DFT results

According to transition-state theory on r2SCAN+rVV10, the reaction HfCl4 → HfCl3* + Cl* at a full inhibitor layer of butyl(dimethylamino)dimethylsilane (bound by SiMe2(nBu)(NMe2) + H* → SiC6H15* + C2H7N; 2.5 per nm²) on amorphous HfO2 with 6.7 OH per 100 Å² of surface (1.19 nm² cell, gas at 10 Pa) (remark: not checked against measurements; from a constrained structure, not a true saddle; one patch of a glass that a learned potential made; the top may be a constrained point on the way into the layer; the top of the way in, as none of the reaction's own was located; with estimated vibrations) has an Arrhenius activation energy at 250 °C, relative to the adsorbed state of 1.19 eV, a log10 of the prefactor of the reaction from the adsorbed state in s⁻¹ at 250 °C of 10.9 and a log10 of the fraction of impinging molecules that react at 250 °C of -13.6.
According to transition-state theory on optB88-vdW//r2SCAN+rVV10, the reaction ZrCp(NMe2)3 → Zr(C5H5)(NMe2)2* + NMe2* (ZrCp(NMe2)3 = (cyclopentadienyl)tris(dimethylamido)zirconium) at a full inhibitor layer of aniline (bound by aniline → C6H6N* + ½ H2; 4.5 per nm²), less one molecule per cell, on clean (100) surface of TiN (1.78 nm² cell, gas at 10 Pa) (remark: not checked against measurements; with estimated vibrations) has an Arrhenius activation energy at 250 °C, relative to the adsorbed state of 1.88 eV, a log10 k_fwd (k_fwd in s⁻¹, adsorbed reactant) at 250 °C of -10.0, a log10 of the reverse rate constant in s⁻¹ at 250 °C of -4.1 and a log10 of the fraction of impinging molecules that react at 250 °C of -20.1.
According to r2SCAN+rVV10, the reaction O-H* + Mn(iPr-amd)2 → O-Mn(iPr-amd)* + HiPr-amd (Mn(iPr-amd)2 = bis(N,N'-diisopropylacetamidinato)manganese) at a full inhibitor layer of (dimethylamino)trimethylsilane (bound by SiMe3(NMe2) + H* → SiC3H9* + C2H7N; 2.8 per nm²), less one molecule per cell, on amorphous SiO2 with 4.1 OH per 100 Å² of surface (1.45 nm² cell) (remark: not checked against measurements; crowded by its periodic images; one patch of a glass that a learned potential made; the slab has a lower form) has a surface reaction barrier starting from the adsorbed state of 0.59 eV.
At the transition-state theory on optB88-vdW//r2SCAN+rVV10 level, the reaction [C4H9S]* + Al(iBu)3 → iBu* + [C4H9S]Al(iBu)2 (Al(iBu)3 = triisobutylaluminium) at a full inhibitor layer of butanethiol (bound by BuSH → C4H9S* + ½ H2; 5.7 per nm²) on bare Ru(0001) (1.57 nm² cell, gas at 10 Pa) (remark: not checked against measurements; a surface atom is drawn up, over an unknown barrier; an inhibitor lifts off the surface, over an unknown barrier; from a constrained structure, not a true saddle; with estimated vibrations) shows a log10 k_fwd (k_fwd in s⁻¹, adsorbed reactant) at 250 °C of -34.7.